Formula & Space group & System & Functional & Remark & Result \\
\hline
NaAgYInI6 & R3 & - & HSE06 hybrid DFT & doubtful & CBM effective mass 0.92 m0 \\
LaGaAl & Amm2 & - & r2SCAN meta-GGA & - & total EPC strength λ 0.524; electron mean free path (EMFP) at 300 K 4.682 nm \\
Ag5PdSn2 & I4/mmm & - & optB88-vdW & - & density of states within about 0.4 eV of the Fermi energy 0.348 states/eV per atom \\
AuAgCl6 & P312 & shear strain of +2.25% between the [0001] and [1-100] directions & DFT (PBEsol) & without LO-TO splitting & highest phonon wavenumber at q = 0 (without LO–TO splitting) 301 cm⁻¹ \\
Ti3Pt4 & I4/mmm & -0.8% [100] uniaxial strain & BEEF-vdW & - & volume per atom 16.3 A^3/atom \\
MnAl4 & Im-3m & - & TPSS & - & magnetic moment 0.00 μB/atom \\
TaWCo6 & P4/mmm & - & MACE-MPA-0 (machine-learned potential) & - & elastic stiffness coefficient c44 161.1 GPa; Poisson's ratio (Voigt–Reuss–Hill average) 0.270; speed of sound (longitudinal, polycrystalline) 5.809 km/s; polycrystalline shear wave velocity 3.262 km/s; elastic Debye temperature θ_D 472.7 K \\
Lu2Si2S7 & C2/m & - & DD-r2SCANH & - & computed lowest direct bandgap 3.605 eV \\